Calculated properties

Formula  Symmetry  System  Theory  Remark  Result
GaN (P63mc) with Ge on 2.78% of the Ga sites (1.2×10²¹ cm⁻³)  -  periodic array of neutral dopants, at the undoped r2SCAN lattice, no spin-orbit coupling  TASK on r2SCAN geometries  not checked against measurements  Fermi level above the conduction band edge (undoped host with as many electrons in rigid bands) 1.325 eV; density of states at the Fermi level (undoped host with as many electrons in rigid bands) 2e+21 per eV per cm³
Si  -  substitutional nickel atom, ground-state structure at each charge state q  HSE06  -  relaxation volume (charge +1, Fermi level at the valence band top) -6.6 Å³; relaxation volume (charge +1, Fermi level at the conduction band bottom) -9.5 Å³; slope of the formation energy with tensile biaxial strain in the (001) plane (charge +1, Fermi level at the valence band top, minimum over orientations) 10 meV/%; slope of the formation energy with tensile biaxial strain in the (001) plane (charge +1, Fermi level at the valence band top, maximum over orientations) 71 meV/%; slope of the formation energy with tensile strain under uniaxial stress along [110] (charge +1, Fermi level at the valence band top, minimum over orientations) -42 meV/%; slope of the formation energy with tensile strain under uniaxial stress along [110] (charge +1, Fermi level at the valence band top, maximum over orientations) 52 meV/%
cleavage of fluorine from surface-bound SiF2CH3, with SiFCH3 and F both staying adsorbed, on Mo3Si(110) terminated by silicon  -  -  harmonic transition-state theory on rev-vdW-DF2  this method missed its lab check on barriers  log10 of the forward rate constant in s⁻¹ (200 °C) 9.6; log10 of the forward rate constant in s⁻¹ (300 °C) 10.2; log10 of the forward rate constant in s⁻¹ (400 °C) 10.6; log10 of the backward rate constant in s⁻¹ (300 °C, per site at unit coverages) 11.4
amorphous In-Ga-Zn oxide (In:Ga:Zn = 2:1:1)  -  Zn atom (neighbours O at 1.98, 2.00 and 2.01 Å; H at 1.64 Å; nearest metal Zn at 2.96 Å; 1.64 Å from the defect) at interstitial H (charge -1; as H on metal; nearest metals Zn at 1.6 Å, In at 2.0 Å, In at 2.4 Å, Zn at 2.8 Å and Ga at 3.7 Å)  LAK on r2SCAN geometries  such values missed their lab check; a learned potential made the glass; usually not the lowest form at this charge; includes a lasting rearrangement of the glass  quadrupole coupling C_Q of ⁶⁷Zn 13.0 MHz; field-gradient asymmetry η 0.26
gas-phase dissociative ionization e⁻ + Mo(O)Et → MoO⁺ + C2H5 + 2 e⁻  -  -  B2GP-PLYP-D3(BJ)//ωB97X-D3(BJ)  not checked against measurements; a ground state's spin is unsure  thermochemical threshold energy at 0 K 10.13 eV
gaseous GaMe2(OAc)  -  name: (acetato)dimethylgallium  PBE0-D3(BJ)//ωB97X-D3(BJ)  not checked against measurements; the ion is at best metastable  adiabatic electron affinity (the anion is rearranged) -0.12 eV; anion vertical detachment energy (the anion is rearranged) 1.75 eV
3C-SiC  F-43m, no. 216  erbium incorporated on the carbon sublattice, Δμ_Er = 0 eV, Δμ_C = 0 eV, relative to the elemental phases  r2SCAN with HSE06 band edges  a lower state may be missing; not converged with the cell's size; the guest's 4f shell is frozen; not checked against measurements  formation energy with Fermi level at valence band top (charge +1) 8.33 eV; formation energy with Fermi level at valence band top (charge 0) 10.22 eV
peroxide defect formed by hole self-trapping (charge state +2) in a-InGaZnO4 (cooling rate 3 K/ps)  -  charge +2, as a peroxide ion, with O bonded to Ga at 1.93 Å, Zn at 2.04 Å, and O bonded to Zn at 1.99 Å, In at 2.28 Å  r²SCAN  a learned potential made the glass  O-O bond length 1.492 Å; highest harmonic wavenumber of the defect's atoms, with the host held 848 cm-1; mean Bader charge of that O -0.71 e
a-HfO2 slab with 6.7 surface OH per nm²  -  reaction [C6H6N]* + HfCp2Cl2 → Cl* + [C6H6N]Hf(C5H5)2Cl (HfCp2Cl2 = dichlorobis(cyclopentadienyl)hafnium) at a full inhibitor layer of aniline (bound by aniline + OH* → C6H6N* + H2O; 4.2 per nm²), less one molecule per cell,, 1.19 nm² of surface per supercell  HSE06-D3(BJ)//r2SCAN+rVV10  not checked against measurements; one patch of a glass that a learned potential made  reaction energy (from the separated reactants to the adsorbed products) -0.97 eV; reaction energy (from the separated reactants to the separated products) 0.45 eV
the gas-phase ion-pair formation e⁻ + Nb(SH) → Nb⁺ + SH⁻ + e⁻  -  -  ωB97M-V//ωB97X-D3(BJ)  not checked against measurements; an atom's spin-orbit lowering may be too small  thermochemical threshold energy at 0 K 7.84 eV
Nb2C  Pnma  r2SCAN structure, axes b < c < a  PBEsol  -  ballistic conductance per area (across the (001) plane) 0.221 ×10¹⁵ S/m²; ballistic conductance per area (across the (100) plane) 0.172 ×10¹⁵ S/m²; ballistic conductance per area (across the (010) plane) 0.189 ×10¹⁵ S/m²; ballistic conductance per area (across the (110) plane) 0.188 ×10¹⁵ S/m²; ballistic conductance per area (across the (101) plane) 0.215 ×10¹⁵ S/m²; ballistic conductance per area (across the (011) plane) 0.200 ×10¹⁵ S/m²
bare Ru(0001)  -  reaction Ru(EtCp)2 → C14H17Ru* + H* (by C-H scission; Ru(EtCp)2 = bis(ethylcyclopentadienyl)ruthenium) at a full inhibitor layer of HCOOH (bound by HCOOH → CHO2* + ½ H2; 7.6 per nm²), less one molecule per cell,, 1.57 nm² cell  rev-vdW-DF2//r2SCAN+rVV10  not checked against measurements; an unconfirmed saddle  transition-state energy (relative to the separated reactants) 0.85 eV; activation barrier (from the adsorbed state) 1.59 eV; shift of the transition-state energy by the inhibitor (inhibited less uninhibited surface, each at its best site) 2.69 eV
reaction Mo(CH2CHCH2)Cp(CO)2* → Mo(CH2CHCH2)Cp(CO)* + CO* on Mo(110) precovered with 4.6 H per nm²  -  slab area 1.75 × 10⁻¹⁴ cm² per cell  optB88-vdW//rev-vdW-DF2  the same calculation in rev-vdW-DF2 missed its lab check on clean surfaces' barriers; a bond is so stretched that an adsorbate may be little more than its pieces; an adsorbed state may be short-lived  activation barrier from the adsorbed reactant 0.34 eV
second intermediate in the aqueous cleavage of the Si-Si bond of Si(OH)F2-SiH3 (a cluster model of silicon) by HF2⁻  -  3 further explicit waters, etchant at 1 mol/L, associative path; at this point: adduct  ωB97M-V/SMD//B3LYP-D4  -  Si-Si Wiberg bond order (bond to the leaving group) 0.83; intrinsic atomic orbital charge on the central Si 1.67 e; intrinsic atomic orbital charge on the leaving Si 0.22 e
Si-terminated TiSi(210) slab (bulk axes b < c < a) with adsorbed cyclic CH2CH2CH2CH2CHCH  -  -  r2SCAN+rVV10//rev-vdW-DF2  the same calculation in rev-vdW-DF2 missed its lab check  adsorption energy (negative if bound) -0.87 eV; formation energy (against CH4(g) and H2(g)) 5.04 eV
interstitial H atom in the vicinity of the a-Hf0.5Zr0.5O2/a-SiO2 interface  -  amorphous Hf0.5Zr0.5O2 layer, 4.5 Å away from interface 1, bonded to 1 oxygen when the charge is +2, and to 1 hafnium and 1 zirconium when it is -2  HSE06  one site in one model; the H stays a proton, with its electrons on the stack's own atoms; this method missed its lab check  effective correlation energy U (charge +1) 5.03 eV
a-Ta2O5 slab with 4.7 surface OH per nm²  -  tricarbonyl(trimethylenemethane)ruthenium adsorbed on a full inhibitor layer of acetic acid (bound by AcOH + OH* → C2H3O2* + H2O; 3.9 per nm²), 1.27 nm² of surface per supercell  transition-state theory on ωB97M-V//r2SCAN+rVV10  not checked against measurements; one patch of a glass that a learned potential made; the slab has a lower form; with estimated vibrations  Arrhenius activation energy of molecular desorption (250 °C) 0.83 eV; log10 of the rate constant of molecular desorption in s⁻¹ (150 °C) 7.7; log10 of the rate constant of molecular desorption in s⁻¹ (250 °C) 9.6; log10 of the rate constant of molecular desorption in s⁻¹ (350 °C) 10.9
the aqueous cleavage of the Ga-O bond of GaF2(H2O)-OGa(OH)2(H2O) (a cluster model of Ga2O3) by HF  -  3 further explicit waters, etchant at 1 mol/L, a path on which the metal first binds the new group  LC-ωPBE-D3(BJ)/SMD//B3LYP-D4  this method missed its lab check; includes the metal's uptake of water; the metal may hold too few waters; forms with a further bridge, which can be much lower, were left out  Gibbs energy of the reactant complex relative to the separated reactants (25 °C) -7.1 kJ/mol; Gibbs energy of the first transition state relative to the separated reactants (Ga-F forms and H transfer, 25 °C) 1.3 kJ/mol; Gibbs energy of the intermediate relative to the separated reactants (with the bond whole and a new group other than water on the metal, 25 °C) -18.8 kJ/mol; Gibbs energy of the second transition state relative to the separated reactants (Ga-O breaks, 25 °C) 3.0 kJ/mol; Gibbs energy of the product complex relative to the separated reactants (25 °C) -15.1 kJ/mol
CaCu5-type SrCu5  -  structure optimized with r2SCAN  LAK  -  mean Fermi velocity 7.33 ×10⁵ m/s
Al/Rh-terminated RhAl(110) with adsorbed Al(CH3)2Cl  -  -  r2SCAN+rVV10//rev-vdW-DF2  the same calculation in rev-vdW-DF2 missed its lab check  adsorption energy (negative if bound) -1.86 eV; formation energy (against Al(s), CH4(g), HCl(g) and H2(g)) -1.64 eV
β-Si3N4(0001) substrate with 6.0 OH sites/nm² and 6.0 NH sites/nm²  -  ordered monolayer of the silanetriol C12H28O3Si (O-H* + R-Si(OH)3 → O-Si(OH)2R* + H2O, R = dodecyl)  optB88-vdW on rev-vdW-DF2 geometries  this kind of calculation missed its lab check; the silanes aren't cross-linked  packing density with the lowest energy per molecule (out of 2 and 4) 2.00 molecules/nm²
Sc interstitial in a-SiO2  -  defect charge +1, ensemble average over cells  r²SCAN  a learned potential made the glass  Bader charge of Sc (at the transition state of migration) 1.96 e; net spin moment (at the transition state of migration) 0 μB; distance from Sc to its nearest atom (at the transition state of migration) 1.77 Å; strain energy of the glass (at the transition state of migration) 8.25 eV
clean TiN(100) surface  -  reaction RuO4 → RuO3* + O* at a full inhibitor layer of N,N-dimethylaniline (bound by PhNMe2 → C8H10N* + ½ H2; 2.2 per nm²), cell footprint 1.78 nm², gas pressure set to 10 Pa  transition-state theory on r2SCAN+rVV10  not checked against measurements; an unconfirmed saddle; its electronic state is in doubt; with estimated vibrations  log10 of the net rate per site in s⁻¹, ignoring competing reactions (150 °C) 4.3; log10 of the net rate per site in s⁻¹, ignoring competing reactions (250 °C) 4.3; log10 of the net rate per site in s⁻¹, ignoring competing reactions (350 °C) 4.2
gaseous hmds⁻  -  singlet, anion of: bis(trimethylsilyl)aminyl radical  ωB97X-D3(BJ)  -  least positive Hirshfeld charge on one CH3 group -0.19 e; most positive Hirshfeld charge on one CH3 group -0.18 e; Hirshfeld charge on each Si atom 0.35 e; Hirshfeld charge on the N atom -0.59 e
wurtzite GaN alloyed with Zn and Si at 8.33% and 8.33% of the cation sites, respectively  -  (0001) film, biaxial strain ε = -2%, one Ga40Zn4Si4N48 quasirandom cell, no domain walls  PBEsol  the same calculation in r2SCAN+rVV10 missed its lab check  piezoelectric constant d33,f of a clamped film (along its normal) 1.19 pm/V
gas-phase dissociative ionization e⁻ + GaMe2(tBu) → GaMe(tBu)⁺ + CH3 + 2 e⁻  -  -  B2GP-PLYP-D3(BJ)//ωB97X-D3(BJ)  not checked against measurements  thermochemical threshold energy at 0 K 8.82 eV
hydroxylated α-cristobalite SiO2(101) (single silanols, 4.9 OH/nm²)  -  C atom (in C3H7AlO; bonded to H, O and 2 C) of the adsorbed product of the step O-AlMe(OiPr)* + H → O-Al(OiPr)* + CH4 (earlier: AlMe2(OiPr) monomer binds at O-H and loses Me as CH4), surface concentration Γ = 0.61 nm⁻²  PBEsol ΔSCF on r2SCAN+rVV10 geometries  not checked against measurements; the product may have lower forms  core-level C 1s binding-energy shift (relative to C bonded to H, O and 2 C in gaseous AlMe2(OiPr)) -0.16 eV
gaseous Mo(OH)2Cl2  -  -  PBE0-D3(BJ)//ωB97X-D3(BJ)  the singlet is spin-contaminated, so the true gap may be twice this  energy of the singlet relative to the triplet 35.9 kJ/mol
clean C54 TiSi2(001) surface  -  surface Ti atom (bonded to 7 Si, and to Cl of the adsorbate; 0.1 Å above the adsorbate-free surface's top heavy atom) beside reacted AlMe2Cl (inserted into a surface bond), surface concentration Γ = 0.64 nm⁻²  r2SCAN+rVV10  the thin slab distorts; the surface is metastable, as it has a lower form; other products may be lower  shortest bond length Ti-Si 2.55 Å; longest bond length Ti-Si 2.83 Å; bond length Ti-Cl (to the adsorbate) 2.47 Å
rearranged F-containing amorphous Al2O3 after replacement of 1.8 O/nm² with 2 F each  -  periodic surface cell, 1.11 nm² in area  r2SCAN+rVV10  a rebuilt layer, which a real surface needn't reach; one patch of a glass that a learned potential made  number of broken back bonds in the cell 2
ScAl7N8  Cm  Fe on Al's site, an ordered alloy, on the 2a site with 4 N neighbours at a mean 1.91 Å  HSE06  a charge may not be stable; this method missed its lab check  highest stable charge 2 e; lowest stable charge -2 e
isolated O⁰–Ni⁰ atom pair  -  head-on impact, CM-frame energies, lowest electronic state obtained  scalar-relativistic MP2  not checked against measurements  distance of closest approach (at 1 eV) 1.247 Å; distance of closest approach (at 3 eV) 1.200 Å; distance of closest approach (at 10 eV) 1.102 Å; distance of closest approach (at 30 eV) 0.946 Å; distance of closest approach (at 100 eV) 0.734 Å; distance of closest approach (at 300 eV) 0.552 Å